Simulation summary

With r2SCAN, we obtain for tetragonal Mn4As2HBr in P-4m2 a maximum magnetic moment on an individual atom of 4.15 μB, a magnetisation μ_0M of 0.00 T and a ferromagnetic stabilization energy relative to the lowest competing magnetic order of -187 meV per magnetic atom.
Calculations on orthorhombic CrYS3 in Pnma with r2SCAN (remark: the magnetic order is undecided) yield a maximum magnetic moment on an individual atom of 2.73 μB, a magnetisation μ_0M of 0.37 T and a ferromagnetic stabilization energy relative to the lowest competing magnetic order of 0.0 meV per magnetic atom.
Calculations on monoclinic RuCrBaH6 in Cc with r2SCAN yield a maximum magnetic moment on an individual atom of 2.75 μB.
With r2SCAN, we obtain for rhombohedral MnO3 in R-3c a maximum magnetic moment on an individual atom of 2.19 μB, a magnetisation μ_0M of 0.31 T and a modulus of the electron spin polarization P(E_F) of 100 %.
Calculations on orthorhombic RuCuO4 in Cmcm with r2SCAN+rVV10 yield a maximum magnetic moment on an individual atom of 0.94 μB, a magnetisation μ_0M of 0.00 T, a modulus of the electron spin polarization P(E_F) of 0.00 % and a ferromagnetic stabilization energy relative to the lowest competing magnetic order of -37.5 meV per magnetic atom.
With r2SCAN+rVV10, we obtain for monoclinic Nb2BiO7 in P2 (remark: the magnetic order is undecided) a maximum magnetic moment on an individual atom of 0.56 μB, a magnetisation μ_0M of 0.00 T and a ferromagnetic stabilization energy relative to the lowest competing magnetic order of 0.0 meV per magnetic atom.
Calculations on Cu4ZrO4 in R-3m with r2SCAN yield a maximum magnetic moment on an individual atom of 0.24 μB, a magnetisation μ_0M of 0.00 T, a modulus of the electron spin polarization P(E_F) of 0.00 % and a ferromagnetic stabilization energy relative to the lowest competing magnetic order of -6 meV per magnetic atom.
With r2SCAN+U, we obtain for orthorhombic Mn3F8 in Cmmm a maximum magnetic moment on an individual atom of 3.81 μB, a magnetisation μ_0M of 0.95 T, a modulus of the electron spin polarization P(E_F) of 100 % and a ferromagnetic stabilization energy relative to the lowest competing magnetic order of 4 meV per magnetic atom.
With r2SCAN, we obtain for trigonal AlSc2N3 in P3m1 (remark: the magnetic order is undecided) a maximum magnetic moment on an individual atom of 0.40 μB, a magnetisation μ_0M of 0.01 T and a modulus of the electron spin polarization P(E_F) of 20 %.
Calculations on triclinic K2Co(SeO4)2·2H2O in P-1 with r2SCAN+U yield a maximum magnetic moment on an individual atom of 2.64 μB, a magnetisation μ_0M of 0.00 T and a ferromagnetic stabilization energy relative to the lowest competing magnetic order of -3 meV per magnetic atom.
With r2SCAN, we obtain for monoclinic Fe2AgNaS4 in P2_1 a maximum magnetic moment on an individual atom of 3.32 μB, a magnetisation μ_0M of 0.00 T and a ferromagnetic stabilization energy relative to the lowest competing magnetic order of -460 meV per magnetic atom.
Calculations on monoclinic ZrNi2ZnO5 in P2_1/c with r2SCAN+U yield a maximum magnetic moment on an individual atom of 1.67 μB, a magnetisation μ_0M of 0.00 T and a ferromagnetic stabilization energy relative to the lowest competing magnetic order of -73 meV per magnetic atom.